Simulation summary

Task: estimate the PET-OMAD-S (machine-learned potential) result for TaW₄ [No. 139].
Answer: formation energy per atom -0.05 eV/atom

Q: What does GGA-PBEsol give for TaNbRh₄Al₆ [No. 139]?
A: The formation energy per atom is -0.80 eV/atom.

Task: estimate the GGA-PBEsol result for Nb₂AsP [No. 44].
Answer: formation energy per atom -0.93 eV/atom

Q: What does HSE06 give for KLaPo2 [P63/mmc]?
A: The formation energy per atom is -1.48 eV/atom.

Q: What does GAM give for SrCu₂Se₂ [No. 164]?
A: The formation energy per atom is -0.57 eV/atom.

Q: What does MACE-MPA-0+D3(BJ) (machine-learned potential) give for Cs₂SnP₂ [No. 72]?
A: The formation energy per atom is -0.39 eV/atom.

Q: What does GGA-PBEsol give for Nb₂Mo₂CN₂ [No. 44]?
A: The formation energy per atom is -0.66 eV/atom.

Task: estimate the PET-OMat-S (machine-learned potential) result for HfZr₅N₂ [No. 5].
Answer: formation energy per atom -0.99 eV/atom

Q: What does PET-OMat-S+D3(BJ) (machine-learned potential) give for LiTaOsPb [F-43m]?
A: The formation energy per atom is -0.02 eV/atom.

Task: estimate the GGA-PBEsol result for WAu₄ [No. 166].
Answer: formation energy per atom 0.16 eV/atom

Task: estimate the HSE06 result for LaHfGe [No. 129].
Answer: formation energy per atom -0.67 eV/atom

Task: estimate the optB88-vdW result for Nb₃Au₂ [No. 139].
Answer: formation energy per atom -0.18 eV/atom